## perovskite-structured LaLuO3, pseudomorphic (111) layer, equibiaxial strain +2%, crystal symmetry P21/c, pseudocubic axis convention a ≤ b ≤ c
DFT (LDA) results
remark: the same calculation in PBEsol on the r2SCAN+rVV10 structure missed its lab check
high-frequency dielectric constant along a: 4.71
ε∞ (E ∥ b): 4.71
ε∞ (E ∥ c): 4.51

## orthorhombic Hf1 O2 [No. 29], Si_Hf–O_i center, charge +1, spin 1/2, about C1 symmetry, nucleus: O with 4 Hf at 2.10 to 2.27 Å, 3.47 Å from the atom with the most spin
hybrid DFT (HSE06) results
remark: the electron may be partly the host's own
smallest-magnitude principal value of the ¹⁷O hyperfine tensor: -3.25 MHz
oxygen-17 hyperfine interaction tensor eigenvalue with the middle absolute value: -3.29 MHz
largest-magnitude principal value of the ¹⁷O hyperfine tensor: -18.2 MHz
core spin-polarisation contribution to A_iso(¹⁷O): 3.98 MHz

## O1 Zn1, Cu_Zn–Na_Zn center, charge -1, spin 1/2, about Cs symmetry, nucleus: Cu with 4 O at 1.86 to 2.00 Å, part of the defect and with the most spin
DD-PBE0 on HSE06 geometries results
net unpaired spin inside the atomic Voronoi polyhedron: 0.769 electrons

## gaseous Ti(GeH3)(NMe2)3, name: tris(dimethylamido)(germyl)titanium
ωB97X-D3(BJ) results
Ti–Ge interatomic distance: 2.596 Å
centre-to-ligand Ti–N distance: 1.871 Å
germanium–titanium–nitrogen angle: 105 °
N–Ti–N valence angle: 114 °

## MoP [P-6m2], free-standing 1.13 nm thick (11-20) film, 7 atomic layers, with 5.6 Cl atoms/nm² adsorbed in an ordered layer on the top face, 300 K, current along [0001]
PBEsol on rescaled r²SCAN geometries results
remark: not checked against measurements; functionals differ widely on its moments; the adsorbed atoms are so close that they probably repel and overlap
width-normalized ballistic conductance at ΔEF = -0.2 eV: 6.23 G₀/nm
width-normalized ballistic conductance at ΔEF = -0.1 eV: 6.08 G₀/nm
width-normalized ballistic conductance at ΔEF = +0.1 eV: 6.84 G₀/nm
width-normalized ballistic conductance at ΔEF = +0.2 eV: 6.69 G₀/nm

## tetragonal (P42/nmc) HfO2 with La on 3.12% of the cation sites and P on 3.12% of the cation sites, stress-free, one quasi-random Hf30LaPO64 cell
DFT (LDA) results
remark: the same calculation in r2SCAN+rVV10 missed its lab check; the tetragonal cell is distorted, and is tetragonal only on average; linear only in small fields
mean static dielectric constant at fixed strain: 41.8
smallest principal static relative permittivity, strain-clamped: 24.8
intermediate principal value of the clamped static dielectric tensor: 46.6
largest principal static relative permittivity ε^S: 54.1

## Hf1 O4 Zr1 [No. 7], N_O–N_O center, polar orthorhombic phase, Hf and Zr in alternate (001) planes, charge +3, at a 3-fold site of O and a 4-fold site of O, C1 symmetry, atom: the other of the defect's two N, with 1 N, 1 Hf and 1 Zr as neighbours
DFT (r2SCAN) results
ωE (stiffest axis, all other atoms clamped): 1347 cm⁻¹
single-atom vibrational frequency along the axis of intermediate stiffness with all other atoms frozen: 567 cm⁻¹
lowest vibrational wavenumber from the single-atom partial Hessian (all other atoms frozen): 318 cm⁻¹

## (0001)-oriented wurtzite Al0.67Sc0.33N between shorted (110)-oriented molybdenum electrodes, 8 cation planes thick, ordered alloy with zigzag chains of the rarer cation, bcc Mo strained to fit the film, single domain, with 1/3 O added for each outermost cation at its top interface, polarized away from the top interface
PBEsol with a finer k-mesh on r²SCAN+rVV10 geometries results
remark: not checked against measurements; an interface reacted; includes any change in the interface's reconstruction
uncorrected change in energy on oxygen uptake by the stoichiometric interface, with O2 at 0 K as reference: -3.25 eV per O added